Compound, Symmetry, Case, Functional, Remark, Result
SnZnCa2, "P4/mmm, no. 123", "neutral Ca(Sn) defect, 32-atom cell", HSE06 hybrid DFT, -, "near-Fermi-level density of states (DOS, window half-width ≈ 0.4 eV) 0.331 states/eV per atom"
Ga3CuBa, "I4mm, no. 107", -, r2SCAN meta-GGA, -, lattice parameter along the a axis 4.418 Å; c lattice constant 10.90 Å; ρ 6.396 g/cm³; mean nearest-neighbour distance 2.722 Å; separation of the closest pair of atoms 2.537 Å
ZnCdMgSe2S, "C2, no. 5", -, DFT-LDA, -, calculated VBM–CBM gap 1.58 eV
PtMo12Ge3, "Pmmm, no. 47", "neutral V(Ge) defect (site 2 of 2), 32-atom cell, from the pure elements", optB88-vdW, doubtful: it includes the strain energy of another functional's geometry, formation enthalpy 2.48 eV
AlV2, "I4/mmm, no. 139", -, rev-vdW-DF2, -, "near-Fermi-level density of states (DOS, window half-width ≈ 0.4 eV) 1.028 states/eV per atom"
CoSrO2Br, "Cmcm, no. 63", "Cl(Br) defect, 1 in 6", DFT-LDA, doubtful: it includes the strain energy of another functional's geometry, substitution energy E_sub -0.50 eV
GdKTe2(11-20) surface, "R-3m, no. 166", 8.9 Å film, HSE06 hybrid DFT, -, calculated VBM–CBM gap 2.09 eV
Cd5ZnTe6, Pm, -, HSE06 hybrid DFT, -, calculated widest band gap in the vicinity of the Fermi level 1.567 eV; calculated electronic gap between occupied and empty levels 1.567 eV